C54 titanium disilicide [#70], (010) surface, slab thickness = 10.3 Å by GGA-PBEsol (remark: doubtful: it includes the strain energy of another functional's geometry) => surface energy σ 2.2 J m-2
WMo [#74], (001) surface, slab thickness = 17.8 Å by GGA-PBE (remark: doubtful: it includes the strain energy of another functional's geometry) => surface energy σ 3.0 J m-2
Au3Bi [Pmmn], (100) surface, 4.6 Å film by PBE+D4 (remark: doubtful: it includes the strain energy of another functional's geometry) => surface energy σ 1.1 J m-2
C16 Zr2Ni [I4/mcm], (101) surface, 10.2 Å film by DFT-LDA (remark: doubtful: it includes the strain energy of another functional's geometry) => surface energy σ 2.1 J m-2
Au2CdHfSn2 [R3m], (11-20) surface, 6.9 Å film by GGA-PBE => surface energy σ 0.9 J m-2
Mg2HgZnTe4 [R3m], (11-20) surface, 11.4 Å film by GGA-PBE => surface energy σ 0.2 J m-2
YSc<sub>2</sub>In<sub>2</sub>N<sub>5</sub> [#12], (100) surface, slab thickness = 9.4 Å by GGA-PBEsol => surface energy σ 2.3 J m-2
wurtzite aluminium phosphide [#186], (11-20) surface, slab thickness = 9.7 Å by DFT-LDA (remark: doubtful: it includes the strain energy of another functional's geometry) => surface energy σ 1.0 J m-2
GeSiO4 [P-421m], (100) surface, 6.5 Å film by MACE-MPA-0 (machine-learned potential) => surface energy σ 1.0 J m-2
CuAl<sub>2</sub> (copper dialuminide) [#65], (010) surface, slab thickness = 11.6 Å by PW91 (remark: doubtful: it includes the strain energy of another functional's geometry) => surface energy σ 1.0 J m-2
Pt3Al [Pm-3m], (111) surface, 6.7 Å film by RPBE (remark: doubtful: it includes the strain energy of another functional's geometry) => surface energy σ 1.4 J m-2
Sr<sub>3</sub>P<sub>4</sub> [#43], (010) surface, slab thickness = 12.9 Å by PET-OMat-S (machine-learned potential) => surface energy σ 0.5 J m-2
TiCoNi<sub>2</sub>Si<sub>2</sub> [#26], (010) surface, slab thickness = 6.8 Å by DFT-LDA => surface energy σ 2.6 J m-2
Ag<sub>2</sub>IBr [#129], (100) surface, slab thickness = 6.4 Å by PET-OMat-S (machine-learned potential) => surface energy σ 0.1 J m-2
InGa<sub>4</sub>P<sub>5</sub> [#8], (010) surface, slab thickness = 7.8 Å by DFT-LDA (remark: doubtful: it includes the strain energy of another functional's geometry) => surface energy σ 0.9 J m-2
alpha-hafnium, (10-10) surface, slab thickness = 13.7 Å by GGA-PBEsol => surface energy σ 2.1 J m-2
Ag2CO3 [P21/m], (001) surface, 9.8 Å film by r²SCAN => surface energy σ 0.5 J m-2
Lu<sub>3</sub>Pt<sub>2</sub>NiBi<sub>3</sub> [#44], (010) surface, slab thickness = 6.9 Å by PET-OMat-S+D3(BJ) (machine-learned potential) => surface energy σ 1.4 J m-2
PdNiGe<sub>2</sub> [#31], (100) surface, slab thickness = 3.5 Å by GGA-PBEsol => surface energy σ 1.3 J m-2
YbSi [#63], (001) surface, slab thickness = 9.6 Å by PET-OMat-S (machine-learned potential) => surface energy σ 1.3 J m-2
RuNi [R-3m], (11-20) surface, 5.2 Å film by GGA-PBE => surface energy σ 2.5 J m-2
theta-Al2O3 [C2/m], (110) surface, 5.7 Å film by SevenNet-0+D3(BJ) (machine-learned potential) => surface energy σ 1.8 J m-2; vs measured: Al2O3 (phase not stated): mean surface energy = 0.905 J/m² (face)
chalcopyrite copper indium telluride, (110) surface, slab thickness = 4.5 Å by PBEsol+D3 => surface energy σ 0.5 J m-2
CeFe2Si2 [I4/mmm], (101) surface, 7.3 Å film by DFT-LDA (remark: doubtful) => surface energy σ 2.3 J m-2